DFT results

Formula  Space group  Case  Method  Remark  Formation enthalpy [eV]
half-Heusler NbIrGe  F-43m  neutral Ge-on-Nb antisite, 24-atom cell, from the pure elements  hybrid DFT (HSE06)  doubtful: it includes the strain energy of another functional's geometry  2.54
tetragonal Sr2Pd3AlSi4  P-4m2  Al_i^0, 30 atoms per supercell, pure elements as reference  SevenNet-l3i5 (machine-learned potential)  doubtful: the cell, or its vacuum, may be too small for this result  1.15
tetragonal La7Bi3N2  I4/mmm  V_La^0 (site 3 of 3), 24 atoms per supercell, pure elements as reference  DFT (r2SCAN)  -  1.25
trigonal Ba3Sc2NbO9  P-3m1  V_Ba^0 (site 1 of 2), 30 atoms per supercell, pure elements as reference  OFR2  doubtful: it includes the strain energy of another functional's geometry  9.39
trigonal VTa4NbC6  P-3m1  Vac_V^0, 48 atoms per supercell, pure elements as reference  PET-OMat-S (machine-learned potential)  -  3.87
Sn2GeSi5  P3m1  neutral Si-on-Ge antisite (site 2 of 2), 64-atom cell, from the pure elements  DFT (LDA)  doubtful: it includes the strain energy of another functional's geometry  0.08
triclinic ordered Cd0.625Hg0.375Se0.75Te0.25  P1  V_Se^0 (site 1 of 6), 32 atoms per supercell, pure elements as reference  DFT (r2SCAN)  -  1.82
monoclinic Ga4Al2PAs5  Pm  Cu_i^0, 24 atoms per supercell, pure elements as reference  SevenNet-l3i5 (machine-learned potential)  -  0.99
tetragonal YRhBC  P4/nmm  V_Rh^0, 32 atoms per supercell, pure elements as reference  rMS-RPBEl  doubtful: it includes the strain energy of another functional's geometry  1.17
Ta4CuTe4Se4  I-4m2  neutral Te vacancy, 26-atom cell, from the pure elements  DFT (r2SCAN)  -  1.99
tetragonal RuCuAl4  P4/mmm  Ru_Al^0, 24 atoms per supercell, pure elements as reference  DFT (PBEsol)  -  1.19
trigonal ordered In0.25Ga0.75P0.5As0.5  P3m1  P_As^0 (next to 4 Ga), 32 atoms per supercell, pure elements as reference  DFT (r2SCAN)  -  -0.07
tetragonal NiCuZnAl  P4mm  Cu_Zn^0, 32 atoms per supercell, pure elements as reference  DFT (r2SCAN)  -  0.30
rocksalt GaP  -  Li_i^0, gallium-rich, 32 atoms/cell  PET-OMAD-S (machine-learned potential)  -  -0.32
rhombohedral Al6BP7  R3m  V_Al^0 (site 5 of 6), 56 atoms per supercell, pure elements as reference  DFT (PBEsol)  -  4.60
trigonal HfZr4TiN6  P3m1  V_N^0 (site 6 of 6), 36 atoms per supercell, pure elements as reference  DFT (PBEsol)  -  3.41
frankdicksonite (BaF2)  -  He_i^0, barium-rich, 24 atoms/cell  DFT (PBEsol)  -  0.15
rhombohedral AgSnBi  R-3m  Ag_i^0, 24 atoms per supercell, pure elements as reference  hybrid DFT (HSE06)  doubtful: it includes the strain energy of another functional's geometry  0.44
Ag3Zn3Al2  C2/m  neutral Al-on-Ag antisite (14-fold site), 32-atom cell, from the pure elements  r2SCAN+rVV10  -  0.41
rhombohedral Ag6InGa8  R-3  V_Ag^0, 30 atoms per supercell, pure elements as reference  hybrid DFT (HSE06)  doubtful: it includes the strain energy of another functional's geometry  0.39
monoclinic ScBiSb2Te6  Cm  V_Sb^0 (site 1 of 2), 30 atoms per supercell, pure elements as reference  r2SCAN+D3(BJ)  -  1.80
tetragonal NbW3Mo2  P4/mmm  V_W^0 (next to 4 Mo and 4 W), 24 atoms per supercell, pure elements as reference  hybrid DFT (HSE06)  doubtful: it includes the strain energy of another functional's geometry  4.97
monoclinic HfZrTiN3  P2/m  Hf_Zr^0, 24 atoms per supercell, pure elements as reference  PET-OMat-S (machine-learned potential)  -  -0.08
monoclinic ordered Sn0.8Ge0.2S0.8Se0.2  Cm  Ge_i^0, 30 atoms per supercell, pure elements as reference  DFT (r2SCAN)  doubtful: it includes the strain energy of another functional's geometry  2.56
monoclinic ordered Mg0.2Cd0.8Se0.4Te0.6  Cm  V_Cd^0 (next to 4 Te), 30 atoms per supercell, pure elements as reference  DFT (r2SCAN)  -  2.91
tetragonal MgIn2Bi  P4/mmm  V_Bi^0, 32 atoms per supercell, pure elements as reference  hybrid DFT (HSE06)  doubtful: it includes the strain energy of another functional's geometry  1.08
hexagonal NbMoCo4  P-6m2  V_Nb^0, 36 atoms per supercell, pure elements as reference  PET-OMat-S (machine-learned potential)  -  3.15
orthorhombic UH2O4  Cmce  V_U^0, 56 atoms per supercell, pure elements as reference  DFT (PBEsol)  -  14.82
ScNi5Ga7  C2  neutral Ga vacancy (next to 7 Ga, 6 Ni and 1 Sc), 26-atom cell, from the pure elements  DFT (PBEsol)  -  1.38
monoclinic Fe3RhSb8  P2/m  V_Fe^0 (site 1 of 2), 24 atoms per supercell, pure elements as reference  OFR2  doubtful: it includes the strain energy of another functional's geometry  1.07
tetragonal TiNi6Zn  P4/mmm  V_Ti^0, 32 atoms per supercell, pure elements as reference  DFT (PBEsol)  -  4.26
HfTiGe  P4/nmm  neutral Ti-on-Hf antisite, 24-atom cell, from the pure elements  LAK  doubtful: it includes the strain energy of another functional's geometry  0.33